Calculations on Ta₄CrSi₃ (tantalum chromium silicide) (space group I4/mcm) with r²SCAN (remark: metallic, and in good metals electrons carry most of the heat) yield a bulk over shear modulus of 1.74, a longitudinal sound speed of 5.55 km/s, a transverse sound speed of 3.17 km/s, a mean sound speed of 3.52 km/s, a Debye temperature of 424 K and a minimum lattice thermal conductivity of 1.1 W/(m K).